DFT results

Ni2Fe2Co2Pd in Pm, no. 6 | DFT (r2SCAN) (remark: doubtful: it includes the strain energy of another functional's geometry) | ΔE_mix vs. R3m Ni2Fe2Co3 and R3m Ni2Fe2Pd3 29.33 meV per atom